crystal & system & functional & remark & result \\
\hline
gaseous Zn(C2H5)2 & N$_{2}$ bath gas at 100 Pa, reactant at 10 Pa & unimolecular rate theory on r²SCAN-D4//PBE0-D3(BJ) & the same calculation in ωB97M-V missed its lab check on main-group rates; faster routes may be missing & log10 of the total one-step unimolecular decomposition rate in s⁻¹ (100 °C) -11.6; log10 of the total one-step unimolecular decomposition rate in s⁻¹ (200 °C) -6.4; log10 of the total one-step unimolecular decomposition rate in s⁻¹ (300 °C) -2.9; log10 of the total one-step unimolecular decomposition rate in s⁻¹ (400 °C) 0.0; temperature at which the total one-step unimolecular decomposition rate reaches 0.01 s⁻¹ 330 °C \\
gaseous Al(N(CH3)2)2(CH3) & 10 Pa in 100 Pa of N2 & unimolecular rate theory on r²SCAN-D4//PBE0-D3(BJ) & the same calculation in ωB97M-V missed its lab check on main-group rates & log10 of the total one-step unimolecular decomposition rate in s⁻¹ (300 °C) -1.3; log10 of the total one-step unimolecular decomposition rate in s⁻¹ (400 °C) 0.9 \\